Simulation summary

r2SCAN+SOC gives ScNb4Mn5 (space group P4/mmm) a m_L(Sc) with spins along the c direction of 0.004 μB. r2SCAN+SOC predicts that Ni5Pd2Pt2 (space group C2/m) has an orbital moment of Pd with magnetisation in the [1 0 −0.57] direction of 0.013 μB, an orbital moment of Pt with magnetisation in the [1 0 −0.57] direction of 0.123 μB, an orbital moment of Pd with magnetisation in the [0.30 0 1] direction of 0.013 μB and an orbital moment of Pt with magnetisation in the [0.30 0 1] direction of 0.119 μB.